According to DFT (r2SCAN), In₈Sn (I4/mmm) has an energy above hull of 37 meV/atom.
According to r2SCAN+rVV10, amorphous Sb18Se51Te31 has a mean coordination of 2.305.
According to r2SCAN + spin-orbit coupling, BrCa₂FeO₃ (P4/nmm) has a magnetic anisotropy constant of -0.22 MJ/m³ and a magnetic anisotropy energy of -0.15 meV per magnetic atom.
At the DFT (r2SCAN) level, Au₂MgPt₅ (I4/mmm) shows a field gradient Vzz (Au) of -0.42 ×10²¹ V/m² and a field gradient's asymmetry (Au) of 0.00.